Simulation summary

formula; space group; case; method; result; experiment
fluorite-type CoSi2; Fm-3m; -; PBEsol; "unit-cell parameter a 5.311 angstrom; calculated density 5.103 g/cm^3; mean NN distance 2.300 angstrom; mean separation ⟨d⟩ between cobalt and its 8 closest neighbors 2.300 angstrom"; a = 5.364 Å (cubic), density 4.94 g/cm³ (fluorite, pycnometry)
AlGaO3; R-3; -; PBEsol; "unit-cell parameter a 4.887 angstrom; c 13.26 angstrom; calculated density 5.258 g/cm^3; mean NN distance 1.884 angstrom; mean separation ⟨d⟩ between aluminum and its 6 closest neighbors 1.918 angstrom"; -
Mo1 S2 Se2 W1; P3m1, no. 156; substitutional iron on the tungsten site, 1 in 4; PBE+D3(BJ); "unit-cell parameter a 3.215 angstrom; c 12.34 angstrom; mean dopant-site bond length (CN = 6) 2.396 angstrom; volume change per atom -0.430 %"; -
Zr6CN5; P2/m; -; PBEsol; "unit-cell parameter a 4.565 angstrom; lattice constant b 4.580 angstrom; c 7.237 angstrom"; -